First-principles data

r²SCAN gives ZnAlPSe (R3m, No. 160) (remark: without LO-TO splitting) a highest zone-center phonon frequency of 437 cm⁻¹. r²SCAN gives La3YSc4O12 (Pm, No. 6) (calculated at 600 K) a median free path (heat carriers) of 25 nm, a median speed (heat carriers) of 3.3 km/s and a median lifetime (heat carriers) of 7.0 ps. HSE06 with spin–orbit coupling predicts that mobile electrons in strontium hafnium oxide (Imma, No. 74) has a Seebeck coefficient at 300 K (doping 1e+18 per cm³) of -443 μV/K, a Seebeck coefficient at 300 K (doping 1e+19 per cm³) of -250 μV/K, a Seebeck coefficient at 300 K (doping 1e+20 per cm³) of -93 μV/K and a Seebeck coefficient at 300 K (doping 1e+21 per cm³) of -37 μV/K. r2SCAN with spin–orbit coupling predicts that AuP (Imma) (remark: The undoped crystal's own electrons and holes change the coefficient by 10 μV/K or more up to 10¹⁸ per cm³ at 600 K and up to 10¹⁹ at 900 K, and the second set's often at heavier doping and lower temperature too. Those values hang on the gap, and on giving electrons and holes the same relaxation time. r2SCAN usually makes a gap too narrow. HSE06 gives these bands a gap of 1.19 eV) has a undoped carriers of each sign (600 K) of 4.7e+16 per cm³ and a undoped carriers of each sign (900 K) of 1.1e+18 per cm³. r2SCAN+rVV10 predicts that YSc2In3Se6 (C2/m) has a highest phonon frequency of 277 cm-1, a highest longitudinal phonon frequency at gamma of 277 cm-1, a mean phonon frequency of 120 cm-1, a Debye temperature of the mean phonon frequency of 229 K, a widest phonon gap of 0 cm-1 and a zero point energy of 22.2 meV/atom. r2SCAN+rVV10 gives SiAsSe (Pnna, No. 52) (calculated at 600 K) a lattice thermal conductivity of 2.9 W/(m K), an isotopically pure lattice thermal conductivity of 2.9 W/(m K), a lattice thermal conductivity in 100 nm grains of 2.0 W/(m K), a lattice thermal diffusivity of 1.8 mm²/s, an isochoric heat capacity of 1.63 MJ/(m³ K) and a heat capacity weighted anharmonic linewidth percent of frequency of 1.9. r²SCAN gives BaB4S7 (Pmn21, No. 31) a rms displacement at 298 K (S, a) of 0.075 Å, a rms displacement at 298 K (S, b) of 0.079 Å and a rms displacement at 298 K (S, c) of 0.076 Å. r²SCAN predicts that Ca2Nb2O7 (P21) (remark: signs depend on the cell's orientation) has an ions' part of the Pockels coefficient (r22) of 16.7 pm/V, an ions' part of the Pockels coefficient (r32) of 5.37 pm/V, an ions' part of the Pockels coefficient (r61) of 4.87 pm/V, an ions' part of the Pockels coefficient (r12) of 3.50 pm/V, an ions' part of the Pockels coefficient (r43) of 1.68 pm/V and an ions' part of the Pockels coefficient (r41) of 0.32 pm/V. HSE06 with spin–orbit coupling predicts that CdGaSbS (R3m) has a undoped Seebeck coefficient (600 K) of -93 μV/K and a undoped Seebeck coefficient (900 K) of -89 μV/K. r2SCAN+rVV10 gives PbBi4Te7 (P-3m1) a highest mode slope of 2.5 cm-1/GPa, a highest mode Gruneisen parameter of 0.50, a least Gruneisen parameter of modes from 50 cm-1 of 0.1 and a bulk modulus of 29 GPa. r²SCAN gives LiGe2N3 (Cmc21, No. 36) (calculated at 600 K) a lattice thermal conductivity (a) of 18 W/(m K), a lattice thermal conductivity (b) of 23 W/(m K) and a lattice thermal conductivity (c) of 27 W/(m K). r2SCAN with spin–orbit coupling gives electrons in La3TaO7 (P-1) a Seebeck coefficient at 900 K (doping 1e+18 per cm³) of -739 μV/K, a Seebeck coefficient at 900 K (doping 1e+19 per cm³) of -540 μV/K, a Seebeck coefficient at 900 K (doping 1e+20 per cm³) of -342 μV/K and a Seebeck coefficient at 900 K (doping 1e+21 per cm³) of -144 μV/K. r²SCAN gives Ba2HfTiN4 (P4mm, No. 99) (remark: without LO-TO splitting) a highest zone-center phonon frequency of 784 cm⁻¹. r²SCAN gives BaGeOF4 (Pbcm) a highest phonon frequency of 852 cm-1, a highest longitudinal phonon frequency at gamma of 852 cm-1, a mean phonon frequency of 307 cm-1, a Debye temperature of the mean phonon frequency of 589 K, a widest phonon gap of 52 cm-1 and a zero point energy of 57.1 meV/atom. r²SCAN predicts that tetragonal spinel lithium zinc niobate has a rms displacement at 298 K (Li, c) of 0.128 Å, a rms displacement at 298 K (Li, perpendicular to c) of 0.124 Å, a rms displacement at 298 K (Zn, c) of 0.083 Å, a rms displacement at 298 K (Zn, perpendicular to c) of 0.081 Å, a rms displacement at 298 K (Nb, c) of 0.070 Å and a rms displacement at 298 K (Nb, perpendicular to c) of 0.070 Å. r²SCAN predicts that tetragonal lanthanum oxide fluoride (P4/nmm, No. 129) (calculated at 600 K) has a frequency below which heat is carried in 100 nm grains (50%) of 100 cm-1 and a frequency below which heat is carried in 100 nm grains (90%) of 346 cm-1. r²SCAN gives TlAgSe (Pnma, No. 62) a strongest infrared line of 112 cm-1, a strongest infrared line's intensity of 180 km/mol, a total infrared intensity of 589 km/mol and a highest polar longitudinal frequency of 152 cm-1. r2SCAN+U gives Sr2Ni(BO3)2 (C2/m) a rms displacement along one axis at 0 K (Sr) of 0.039 Å, a rms displacement along one axis at 0 K (Ni) of 0.040 Å, a rms displacement along one axis at 0 K (B) of 0.051 Å and a rms displacement along one axis at 0 K (O) of 0.058 Å. r2SCAN+rVV10 predicts that BaZnSn2F8 (P-1, No. 2) (remark: has imaginary modes) has a most imaginary phonon frequency of -37 cm-1, a highest phonon frequency of 476 cm-1 and a highest longitudinal phonon frequency at gamma of 476 cm-1. r²SCAN predicts that SmIr2Ge2 (P4/nmm, No. 129) has a plasma energy of 4.0 eV, a root mean square Fermi speed of 0.48 ×10⁶ m/s, a states of both spins at Fermi level of 0.48 per eV per atom, an electron phonon coupling lambda of 0.70, a transport electron phonon coupling of 0.73 and a phonon energy below which half of the transport coupling lies of 9.6 meV. r2SCAN with spin–orbit coupling gives MgCd4Te5 (I-4m2) a undoped Seebeck coefficient with scattering by density of states (900 K) of -703 μV/K. r²SCAN predicts that Mg2Cu (Fddd, No. 70) (remark: without LO-TO splitting) has a highest zone-center phonon frequency of 273 cm⁻¹. r²SCAN gives Pa6NpN12 (R-3, No. 148) a highest phonon frequency of 712 cm-1, a mean phonon frequency of 326 cm-1, a Debye temperature of the mean phonon frequency of 626 K, a widest phonon gap of 45 cm-1, a zero point energy of 60.7 meV/atom and an isochoric specific heat at 298 K of 0.210 J/(g K). r2SCAN with spin–orbit coupling predicts that holes in β-HgS (F-43m) (remark: The undoped crystal's own electrons and holes change the coefficient by 10 μV/K or more up to 10¹⁹ per cm³ at 300 K, up to 10²⁰ at 600 K and up to 10²⁰ at 900 K, and the second set's often at heavier doping and lower temperature too. Those values, of which some even have their sign reversed, hang on the gap, and on giving electrons and holes the same relaxation time. r2SCAN usually makes a gap too narrow. HSE06 gives these bands a gap of 0.37 eV) has a highest power factor over relaxation time (300 K) of 12 ×10¹⁰ W/(m K² s), a highest power factor over relaxation time (600 K) of 34 ×10¹⁰ W/(m K² s) and a highest power factor over relaxation time (900 K) of 63 ×10¹⁰ W/(m K² s).